formula, system, functional, remark, result
amorphous ZnSnO3, "reaction Sn-O + NH3 → Sn-NH2 + H-O of one molecule with one Sn-O bond, at one 2.06 Å bond picked as typical, with the attacked Sn bonded to 6 O, and the leaving O to 2 Zn and 2 Sn at angles of 91°, 98° and 104° to the bond", transition-state theory on r2SCAN+rVV10, "not checked against measurements; a learned potential made the glass; other bonds change too; may be several orders of magnitude too high; the search is unsure in glasses with a metal; includes the molecule's move from another atom, where it may react more easily; rough, as the saddle's unstable mode wasn't resolved; the attacked bond doesn't fully break; no tunnelling or back reaction", "log10 of the rate constant in s⁻¹ (once the molecule is beside the bond, 25 °C) 2.4"
amorphous phase of GeS₂, "reaction S-S + HCl → S-Cl + H-S of one molecule with one S-S bond, at one 2.06 Å bond picked for a low transition state, with the attacked S bonded to 1 S and 1 Ge, and the leaving S to 2 S at an angle of 107° to the bond", transition-state theory on r2SCAN+rVV10, not checked against measurements; a learned potential made the glass; may be several orders of magnitude too high; the highest of 3 saddles; a higher saddle may lie on the way; no tunnelling or back reaction, "log10 of the rate constant in s⁻¹ (once the molecule is beside the bond, 25 °C) -8.6; log10 of the rate per bond in s⁻¹ (in equilibrium with the gas at 1 bar, 25 °C) -13.1"